Computed values

Task: estimate the DFT (LDA) result for antiparallel (AP) GaSe-type AlSe on PtSe2, stacked AbC AccA from bottom to top (stacking written from the bottom layer up, anion sites capitalized, lattice mismatch fully accommodated by strain) (remark: not checked against measurements).
Answer: interlayer gap Δz between the interfacial atomic planes 2.945 Å, electrostatic potential offset between vacuum plateaus (top minus bottom) 312.3 mV, rigid-layer shear (C) mode frequency 17.9 1/cm and rigid-layer LBM frequency 27.7 1/cm

Task: estimate the rev-vdW-DF2 result for a bilayer of SnSSe (S-Sn-Se from the bottom) on SnS2 in AbC AbC stacking (sites lettered from the bottom, anions in capitals, strained to a common lattice) (remark: not checked against measurements; sensitive to the choice of valence shells).
Answer: interlayer gap Δz between the interfacial atomic planes 2.853 Å

Q: What does r2SCAN+rVV10 give for a bilayer of ZrSSe (S-Zr-Se from the bottom) in AbC AbC stacking (sites lettered from the bottom, anions in capitals)?
A: The interlayer gap Δz between the interfacial atomic planes is 3.050 Å, the rigid-layer shear (C) mode frequency is 18.1 1/cm and the rigid-layer LBM frequency is 35.0 1/cm.

Q: What does DFT (LDA) give for a ZnBr2/SnSe2 bilayer with CdI2-type ZnBr2 over SnSe2, antiparallel, in AbC AcB stacking (stacking written from the bottom layer up, anion sites capitalized, lattice mismatch fully accommodated by strain) (remark: not checked against measurements)?
A: The interlayer gap Δz between the interfacial atomic planes is 3.057 Å, the electrostatic potential offset between vacuum plateaus (top minus bottom) is 160.6 mV, the rigid-layer shear (C) mode frequency is 15.1 1/cm and the rigid-layer LBM frequency is 28.4 1/cm.

Q: What does rev-vdW-DF2 give for a bilayer of GaSe-type GaInSe2 (Se-In-Ga-Se from the bottom) on SnSe2 in AbC AbbA stacking (sites lettered from the bottom, anions in capitals, strained to a common lattice) (remark: not checked against measurements; sensitive to the choice of valence shells)?
A: The interlayer gap Δz between the interfacial atomic planes is 2.986 Å.

Task: estimate the rev-vdW-DF2 result for a PtS2 monolayer on a polar CuBiP2S6 monolayer (√3×√3/1×1 supercell, twist angle 30°, polar layer strained to match, its polarization pointing toward PtS2, which is on its Cu side) (remark: not checked against measurements).
Answer: interlayer gap Δz between the interfacial atomic planes 2.940 Å and electrostatic potential offset of the upper vacuum from the lower vacuum 0.112 V

Task: estimate the DFT (LDA) result for a bilayer of HfSSe (Se-Hf-S from the bottom) on HfS2 in AbC AcB stacking (sites lettered from the bottom, anions in capitals, strained to a common lattice) (remark: not checked against measurements).
Answer: interlayer gap Δz between the interfacial atomic planes 2.934 Å, electrostatic potential offset between vacuum plateaus (top minus bottom) 116.3 mV, rigid-layer shear (C) mode frequency 13.5 1/cm and rigid-layer LBM frequency 32.3 1/cm

Task: estimate the optB86b-vdW result for a heterobilayer of HfSSe over ZrS2, stacked AbC AcB, with atomic planes S, Hf, Se from the bottom up in the upper layer (stacking written from the bottom layer up, anion sites capitalized, lattice mismatch fully accommodated by strain) (remark: not checked against measurements; sensitive to the choice of valence shells).
Answer: interlayer gap Δz between the interfacial atomic planes 3.006 Å

Task: estimate the DFT (LDA) result for an antiparallel MgCl2/HfS2 heterobilayer with AbC AcB stacking (MgCl2 on top) (stacking written from the bottom layer up, anion sites capitalized, lattice mismatch fully accommodated by strain) (remark: not checked against measurements).
Answer: interlayer gap Δz between the interfacial atomic planes 2.930 Å, electrostatic potential offset between vacuum plateaus (top minus bottom) 117.2 mV, rigid-layer shear (C) mode frequency 19.6 1/cm and rigid-layer LBM frequency 39.9 1/cm

Task: estimate the optB86b-vdW result for a bilayer of GaSe-type Ga2SeTe (Se-Ga-Ga-Te from the bottom) on ZrSe2 in AbC AbbA stacking (stacking written from the bottom layer up, anion sites capitalized, lattice mismatch fully accommodated by strain) (remark: not checked against measurements; rough, as the gap is nearly or fully closed; sensitive to the choice of valence shells).
Answer: interlayer gap Δz between the interfacial atomic planes 3.028 Å

Task: estimate the rev-vdW-DF2 result for an antiparallel MgBr2/HfSe2 heterobilayer with AbC AcB stacking (MgBr2 on top) (stacking written from the bottom layer up, anion sites capitalized, lattice mismatch fully accommodated by strain) (remark: not checked against measurements; sensitive to the choice of valence shells).
Answer: interlayer gap Δz between the interfacial atomic planes 3.191 Å

Task: estimate the rev-vdW-DF2 result for a bilayer of BiTeI (Te-Bi-I from the bottom) in AbC AcB stacking (sites lettered from the bottom, anions in capitals) (remark: not checked against measurements; sensitive to the choice of valence shells).
Answer: interlayer gap Δz between the interfacial atomic planes 3.226 Å

Task: estimate the rev-vdW-DF2 result for an antiparallel bilayer of GaSe-type AlSe on SnS2 in AbC AccA stacking (sites lettered from the bottom, anions in capitals, strained to a common lattice) (remark: not checked against measurements; sensitive to the choice of valence shells).
Answer: interlayer gap Δz between the interfacial atomic planes 3.087 Å

Q: What does rev-vdW-DF2 give for a bilayer of α-In2Se3-type In2Te3 (fourfold side down) in AbBcA BcCaB stacking (stacking written from the bottom layer up, anion sites capitalized) (remark: not checked against measurements; rough, as the gap is nearly or fully closed; a layer's own planes slip at some shifts, so it may keep its form only by symmetry; sensitive to the choice of valence shells)?
A: The interlayer gap Δz between the interfacial atomic planes is 3.029 Å.

Task: estimate the rev-vdW-DF2 result for an AbbA BccB-stacked parallel GaSe bilayer (+2% equibiaxial strain, bottom-up stacking notation, uppercase anions) (remark: not checked against measurements; sensitive to the choice of valence shells).
Answer: interlayer gap Δz between the interfacial atomic planes 3.165 Å

Task: estimate the optB86b-vdW result for a bilayer of SnSSe (Se-Sn-S from the bottom) on ZrSe2 in AbC AbC stacking (sites lettered from the bottom, anions in capitals, strained to a common lattice) (remark: not checked against measurements; sensitive to the choice of valence shells).
Answer: interlayer gap Δz between the interfacial atomic planes 2.992 Å